First-principles data

| formula | symmetry | system | functional | remark | result |
|---|---|---|---|---|---|
| P42/nmc-phase ZrO2 whose cation sites are 6.25% Al and whose anion sites are 3.12% H | - | no applied stress, one SQS realization with cell contents Zr30Al2O62H2 | DFT (r2SCAN) | the same calculation in r2SCAN+rVV10 missed its lab check | mean static dielectric constant at fixed strain 45.5; lowest principal clamped static permittivity ε^S 18.0; second-largest principal static permittivity at constant strain 39.6; highest principal component of the static clamped-strain permittivity 78.7 |
| hexagonal boron nitride | - | antisite nitrogen on the boron sublattice adjacent to antisite boron on the nitrogen sublattice, at the experimental lattice parameters, charge state 0 | DFT (r2SCAN) | such values missed their lab check, which had only other elements | initial-state B 1s core-level binding energy shift relative to the pristine crystal for an atom 3.3 Å from the defect center -0.50 eV; initial-state B 1s core-level binding energy shift relative to the pristine crystal for an atom 3.4 Å from the defect center -0.01 eV; initial-state B 1s core-level binding energy shift relative to the pristine crystal for an atom 3.5 Å from the defect center 0.33 eV |
| anatase-phase TiO2 in which 1 Y and 1 Sb replace Ti atoms in a cell of 16 formula units | - | lowest in energy of the arrangements tried, cell shape and volume relaxed, space group C2, parent anatase cell axes with a ≤ b | DFT (PBEsol) | not checked against measurements; includes local shifts around the defects | mean Ti polar displacement ⟨ua⟩ 0.008 Å; average b-axis polar displacement of titanium atoms 0.008 Å; mean polar displacement Δ_Ti along c 0.000 Å |
| hexagonal gallium nitride | - | ruthenium incorporated on the gallium sublattice, charge 0, spin 1/2, about Cs symmetry, nucleus: Ru with 4 N at 2.00 to 2.04 Å, part of the defect and with the most spin | r2SCAN on HSE06 geometries | not checked against measurements | ¹⁰¹Ru NQCC (eQV_zz/h) -159 MHz |
| the reaction Hf(NH3)I* → Hf(NH3)* + I* on Hf/N-terminated HfN(100) | - | - | harmonic transition-state theory on r2SCAN+rVV10//rev-vdW-DF2 | the same calculation in rev-vdW-DF2 missed its lab check on barriers | log10 of the forward rate constant in s⁻¹ at 200 °C 7.9; log10 of the forward rate constant in s⁻¹ at 300 °C 8.9; log10 of the forward rate constant in s⁻¹ at 400 °C 9.6 |
| interstitial H in amorphous In-Sn-O with an In/Sn atomic ratio of 5/1 | - | 155-atom supercell, sample 1 | r2SCAN + transition-state theory | a learned potential made the glass; the activation energy is too high, to judge by measurements on In-Ga-Zn oxides | common logarithm of the defect's diffusion coefficient in cm² s⁻¹, charge state +1, 100 °C -18.5; common logarithm of the defect's diffusion coefficient in cm² s⁻¹, charge state +1, 200 °C -15.0; common logarithm of the defect's diffusion coefficient in cm² s⁻¹, charge state +1, 300 °C -12.7; common logarithm of the defect's diffusion coefficient in cm² s⁻¹, charge state +1, 400 °C -11.1 |
| loss of one F atom from adsorbed AlHF to the surface, forming AlH* and F*, on Al-terminated Ni2Al3(10-11) | - | - | optB88-vdW//rev-vdW-DF2 | this method puts whole depositions too far uphill | energy change of the surface reaction, each species adsorbed on its own -0.23 eV |
| amorphous In-Ga-Zn oxide (In:Ga:Zn = 2:3:1) | - | In atom (bonded to 5 O; to 6 O without the defect; 2.46 Å from the defect) at an O vacancy (charge +2; the missing O was bonded to 2 In and 2 Ga; nearest metals Ga at 2.4 Å, In at 2.5 Å, Ga at 2.6 Å, In at 2.9 Å and In at 3.6 Å) | DFT (r2SCAN) | such values missed their lab check, which had only other elements; a learned potential made the glass | ¹¹⁵In nuclear quadrupole coupling constant (C_Q) 182 MHz; quadrupolar asymmetry parameter ηQ 0.89 |
| amorphous Si3N4 with 4.3 F and 4.3 NH per nm² | - | etch step (*N)SiF3 + Cl(g) → *N• + SiClF3(g) (Cl• breaking the last Si-N back bond, from the Si side; once the site has reacted with 2 HF), initial first coordination shell of one Si: F at 1.57, 1.58, 1.58 Å and N at 1.67 Å, in-plane cell area 1.16 nm² | r2SCAN+rVV10 | not checked against measurements; its edge-sharing tetrahedra may be unusually reactive; one patch of a glass that a learned potential made; one site of one small amorphous model; the product is barely a minimum; the surface is metastable, as it has a lower form; without the halogen atom's spin-orbit coupling | energy of the adsorbed product state with respect to the separated reactants -0.14 eV |
| Na at an Ti site in a-TiB2 | - | averaged over sites | DFT (r2SCAN) | not checked against measurements; a learned potential made the glass | formation energy of the substitutional atom, bulk Na and Ti references 3.56 eV |
| amorphous In-Ga-O with In:Ga = 1:2 | - | O atom (bonded to 1 In and 3 Ga; 3.11 Å from the defect) at interstitial H (charge +1; as a hydroxyl; nearest metals In at 2.5 Å, In at 2.5 Å, In at 2.7 Å, Ga at 2.7 Å and Ga at 2.7 Å) | DFT (r2SCAN) | such values missed their lab check; a learned potential made the glass | C_Q(¹⁷O) -2.14 MHz; quadrupolar asymmetry parameter ηQ 0.47 |
| Ta | Im-3m | interstitial N at the 1/2⟨111⟩ edge dislocation, Burgers vector 1/2⟨111⟩, line along ⟨112⟩, glide plane (110), one defect per 8.0 Å of line | DFT (PBEsol) | the same calculation in r2SCAN missed its lab check | segregation energy to the dislocation, sign chosen so that positive means attraction 0.36 eV |
| wurtzite ZnO co-doped with Li (16.7% of cation sites) and Al (16.7% of cation sites) | - | stress-free, one Zn32Li8Al8O48 SQS, homogeneous ferroelectric reversal along the path through the layered-hexagonal nonpolar reference | DFT (r2SCAN) | not checked against measurements | polarization switching barrier 78.7 meV per formula unit; energy of the switched state relative to the initial state, with the dopant sites unchanged 3.0 meV per formula unit; c-axis spontaneous polarization, half the polarization change on switching 86.4 μC/cm2 |
| the reaction SiH3N(CH3)2* → N(CH3)2* + SiH3* on Si-terminated C54-TiSi2(111) precovered with 13.2 F per nm² | - | 1.36 nm² cell | optB88-vdW//rev-vdW-DF2 | the same calculation in rev-vdW-DF2 missed its lab check on clean surfaces' barriers; the layer has a lower arrangement that the search missed; the barrier may be too high, as the path starts above the reactants' lowest state; the surface itself rearranges; counts from the reactant's rearranged layer; the top may be too high, as its layer is in a higher form than the reactant's; the search may have missed a lower arrangement of the layer; may include a further rebuilding of the surface; the layer is metastable; the clean surface's value is doubtful; it binds differently on the clean surface | ETS(covered) − ETS(clean), both relative to the gas phase 0.58 eV |
| amorphous In-Ga-O with In:Ga = 1:1 | - | O atom (bonded to 2 In and 1 Ga; 3.40 Å from the defect) at interstitial H (charge -1; as H on metal; nearest metals In at 1.8 Å, In at 2.2 Å, In at 2.5 Å, Ga at 3.0 Å and Ga at 3.2 Å) | DFT (r2SCAN) | not checked against measurements; a learned potential made the glass; usually not the lowest form at this charge; without the cell's charged background, about 0.2 eV higher per unit of positive charge; with the core hole its sign may differ | ΔEB(O 1s, initial state) with respect to the pristine-film O average -0.07 eV; initial-state ΔBE(O 1s) vs. the same atom without the defect -0.03 eV |
| α-quartz SiO2(0001) with 9.7 geminal silanols per nm² | - | band of the symmetric Si-O stretch of OH bonded to Si (2 modes per cell) at the reacting site before the step O-H* + HfCl4 → O-HfCl3* + HCl, 1.4 nm² cell | r2SCAN+rVV10 | - | mean length of the bonds involved in the stretch 1.632 Å; Cartesian spring constant between the bonded atoms along the internuclear axis 25.4 eV/Å² |
| water attack on the Si-O bond of Si(OH)3-OH, assisted by HF, in aqueous solution | - | 3 extra explicit H2O, [etchant] = 1 M, associative pathway | ωB97M-V/C-PCM//B3LYP-D4 | this method missed its lab check | G(reactant complex) − G(separated reactants) at 25 °C 19.2 kJ/mol; ΔG‡(TS1) vs. separated reactants (Si–O formation, 25 °C) 64.8 kJ/mol; relative Gibbs energy of intermediate 1 (adduct, 25 °C, separated reactants = 0) 65.2 kJ/mol; ΔG(separated reactants → adduct Int2) at 25 °C 85.7 kJ/mol; Gibbs free energy change for forming the third intermediate (adduct) from the isolated reactants at 25 °C 64.8 kJ/mol; ΔG of the product complex vs. separated reactants (25 °C) 22.0 kJ/mol |
| amorphous In-Ga-O with In:Ga = 1:5 | - | O atom (neighbours Ga at 1.83 Å (which has 4 O), Ga at 1.86 Å (4 O), In at 2.15 Å (6 O)), pristine, quenched model 6 | HSE06 ΔSCF on r2SCAN geometries | not checked against measurements; a learned potential made the glass | XPS chemical shift ΔEb of the O 1s level relative to its mean in the defect-free film 0.21 eV |
| elementary step WOF4* → WOF3* + F* on the Si termination of tetragonal WSi2(112) at 18.5 nm⁻² W precoverage | - | simulation cell of 1.24 nm² in the surface plane | RPBE//rev-vdW-DF2 | an adsorbed state may be short-lived; it may split as it lands; the layer is metastable; only an estimate, as no saddle converged; the top lies below the separated reactants or products | barrier height from the adsorbed reactant to the transition state -0.01 eV |
| zirconium silicate (ZrSiO4) | No. 141 | oxygen vacancy adjacent to fluorine incorporated on the oxygen sublattice, charge 0, spin 1/2, about Cs symmetry, nucleus: Zr with 6 O at 2.11 to 2.27 Å and 1 F at 2.28 Å, 3.07 Å from the atom with the most spin | hybrid DFT (HSE06) | not checked against measurements; this charge is never the stable one | quadrupolar coupling constant of ⁹¹Zr -30.7 MHz; electric field gradient asymmetry parameter 0.58 |
| hydroxylated monoclinic HfO2(-111), with 2.3 terminal OH and 2.3 bridging OH per nm² | - | reaction O-H* + NbCl5 → O-NbCl4* + HCl (first ligand exchange), 1.31 nm² cell | r2SCAN+rVV10 | a surface atom is also pulled from its site; other bonds change too | vacuum-referenced highest occupied level of the reacted slab once any volatile product has desorbed -7.35 eV; lowest unoccupied orbital energy of the slab on the vacuum scale after the step, once any gaseous product has left -4.33 eV; change in outward dipole moment per cell from the pre-reaction to the post-reaction surface (any gaseous product removed) -0.42 e Å |
| β2 phase of the otherwise clean GaAs(001)-(2×4) surface | - | reaction AsHC(CH3)3* → AsH* + H* + CH2C(CH3)2(g) (β-hydride elimination; the group's β H atom goes to a surface Ga atom that is two bonds from its site) at a threefold atom at the trench's edge and the dimer atom that it bears (Ga-AsHC(CH3)3 and As-H), 2.55 nm² slab cell | RPBE//r2SCAN+rVV10 | not checked against measurements; a lower path may exist; the reference surface relaxed to a lower form | activation energy Ea 2.56 eV; Ea,rev (from an intermediate) 1.12 eV |
| amorphous SnO2 | - | one N2 molecule, at one cell's lowest site, centred 2.24 Å from the nearest atom of the undisturbed glass, closest contact N to O 2.39 Å, at rest | r2SCAN+rVV10 | a learned potential made the glass; for the intact gas, which may also react with the glass | Bader charge q_mol of the molecule -0.08 e; molecular bond length 1.114 Å; max. atomic displ. (host atoms) 0.29 Å; glass deformation energy E_def 0.34 eV |
| orthorhombic antimony triselenide | No. 62 | germanium incorporated on the selenium sublattice, 4c site, 3 antimony neighbours, average distance 2.87 Å, chemical potentials fixed at the pure-element values | rev-vdW-DF2 with HSE06 band edges | not checked against measurements | ΔHf (EF = E_VBM + Eg/2) 1.37 eV; equilibrium charge state for a mid-gap Fermi level 0.00 e |